DFT results

crystal, symmetry, system, theory, remark, result
BaTiO3, P21/m, "(001) surface, 6.3 Å film", HISS, -, ionization potential 6.7 eV
V-Mo-Mn-Fe compound V4Mo2MnFe, "Pmm2, #25", -, HSE06, -, volume 13 Å³/atom
Al7P2As5, "Imm2, #44", "neutral P antisite on the As site (P_As) (site 1 of 3), relative to the pure elements, supercell of 28 atoms", PET-OMat-S+D3(BJ) (machine-learned potential), -, formation energy -0.3 eV
Ti4CoSn, P4/mcc, "Cd substituting for Sn, 1 in 4", r2SCAN, -, lattice constant a 6.215 Å; lattice constant c 5.292 Å; mean distance from the doped site to its 10 nearest neighbours 2.847 Å; change in volume per atom -0.157 %
SnSi3 (tin silicide), "P3m1, #156", "Ge-on-Si substitution (Ge_Si) (site 3 of 9), sublattice concentration 1/27", LDA, doubtful: it includes the strain energy of another functional's geometry, substitution energy -0.1 eV
HCdOF, "Pmn21, #31", -, LDA, -, computed band gap 1.7 eV
Nb-Cu compound Nb2Cu, -, "(101) slab, ~8 Å thick, outermost Cu replaced by Ag", HSE06, -, computed band gap 0.0 eV
Gd-Cu-Cd compound GdCuCd, "P-62m, #189", -, PBEsol, -, lattice constant a 7.375 Å; lattice constant c 3.900 Å; density 9.037 g/cm³; mean distance to the nearest neighbour 2.803 Å; shortest distance between two atoms 2.679 Å
Pt-Ag-Zn compound Pt4AgZn5, "P4/mmm, #123", -, PBEsol, -, computed band gap 0.0 eV
Hf4ZrCu, P4/mmm, "Ti substituting for Zr, 1 in 4", r2SCAN, -, density of states within about 0.4 eV of the Fermi level 1.006 states/eV per atom
AgCu2SbSe4, "I-42m, #121", "Hg-on-Ag substitution (Hg_Ag), sublattice concentration 1/4", PBEsol, -, density of states within about 0.4 eV of the Fermi level 0.337 states/eV per atom
W-Mn-Fe-Al compound WMnFeAl, "F-43m, #216", "(110) slab, 6.2 Å thick layer", HSE06, doubtful, work function 4.9 eV
Ti-Sn compound Ti3Sn, "Pm-3m, #221", "Ga-on-Sn substitution (Ga_Sn), sublattice concentration 1/8", rev-vdW-DF2, doubtful: it includes the strain energy of another functional's geometry, substitution energy -0.4 eV
Sc-Hf-Rh-Zn compound ScHfRhZn, "P4mm, #99", "In-on-Zn substitution (In_Zn), sublattice concentration 1/8", HSE06, "doubtful: the cells may differ in a second way, such as a distortion that only some of them made, so their differences needn't come from the stated change", density of states within about 0.4 eV of the Fermi level 0.441 states/eV per atom
TaNbWSi6 (tantalum niobium tungsten silicide), "Fmm2, #42", "(100) slab, 4.6 Å thick layer", PBEsol, -, surface energy 2.3 J/m2
MnTiVSe4 (manganese titanium vanadium selenide), "P1, #1", "Cd-on-Ti substitution (Cd_Ti), sublattice concentration 1/4", r2SCAN, -, substitution energy 3.0 eV
Mn3GaVSe8 (manganese gallium vanadium selenide), "R3m, #160", -, PBEsol, doubtful, lattice constant a 7.133 Å; lattice constant c 16.86 Å
RbAgF2 (rubidium silver fluoride), "R-3m, #166", "(10-10) slab, 4.7 Å thick layer", PBEsol, -, mean distance to the nearest neighbour 2.160 Å; distance between the film's outermost nuclei 4.118 Å; shortest distance between two atoms 2.022 Å
Cs2Br2ClF3, "P3m1, #156", -, PBEsol, -, formation energy -1.7 eV/atom
Sr2Cu4AsSb3, P-4m2, "neutral Sr vacancy, 30-atom cell", r2SCAN, -, mean outward shift of the defect site's first shell of neighbours -0.017 Å; largest shift of a host atom 0.091 Å
YRuO3, Pnma, "(100) surface, 8.7 Å film", r2SCAN, -, largest spin moment on one atom 0.657 μB
Au-Zn-Al compound Au5Zn2Al2, "C2/m, #12", "(010) slab, 4.4 Å thick layer", HSE06, doubtful: it includes the strain energy of another functional's geometry, surface energy 0.8 J/m2
RbScCr2O8, C2/m, "neutral Li interstitial, 36-atom cell, from the pure elements", r²SCAN+rVV10, doubtful: it includes the strain energy of another functional's geometry, formation energy -2.3 eV
CuIn2Se3Cl(010) surface, "Cm, #8", 4.1 Å thick layer, HSE06, -, surface energy 0.3 J/m2
Ge4SSe3, -, "In-on-Ge substitution (In_Ge) (site 1 of 3) in a sheet, sublattice concentration 1/16", sX-LDA, "doubtful: the k-mesh, or the interpolation on it, may be too coarse", computed widest gap near the Fermi level 0.345 eV; net spin moment of the cell 1 μB; largest spin moment on one atom 0.274 μB
HfTi3Ni2Si4 (hafnium titanium nickel silicide), "Amm2, #38", -, MS-B86bl, -, computed band gap 0.0 eV
ZrTa2SiC4(11-20) surface, "P3m1, #156", 6.7 Å thick layer, PBEsol, -, mean distance to the nearest neighbour 1.973 Å; distance between the film's outermost nuclei 5.500 Å; shortest distance between two atoms 1.804 Å
LaY2AlC (lanthanum yttrium aluminum carbide), "P4/mmm, #123", "neutral Al antisite on the La site (Al_La), 40 atoms per supercell", TM, -, density of states within about 0.4 eV of the Fermi level 0.551 states/eV per atom
Fe-Pt compound Fe8Pt, "I4/mmm, #139", "neutral Pt antisite on the Fe site (Pt_Fe) (next to 13 Fe and 1 Pt), 27 atoms per supercell", r2SCAN, -, mean outward shift of the defect site's first shell of neighbours 0.027 Å; largest shift of a host atom 0.049 Å
BaIn2O4 (barium indium oxide), "P21/m, #11", -, LDA, doubtful: it includes the strain energy of another functional's geometry, formation energy -2.2 eV/atom
Ca5Se4Te(001) surface, "I4/m, #87", 11.9 Å thick layer, optB86b-vdW, -, computed smallest direct gap 2.077 eV
TaCo2Ni, I-4m2, "(100) surface, 9.0 Å film", OFR2, -, magnetic moment 0.4 μB/atom